Computed values

| crystal | system | method | remark | vertical excitation energy from the defect level to the CBM, initial charge state -4 [eV] |
|---|---|---|---|---|
| monoclinic zirconia | carbon interstitial (Cᵢ), μ_tot(q = -3) = 1 μB, μ_tot(q = -4) = 0 μB, q = -4 in a metastable atomic configuration | DFT-HSE06 | one charge is never the lowest (negative U); the same atoms are lower as another defect; such energies were too low in their lab check | 2.54 |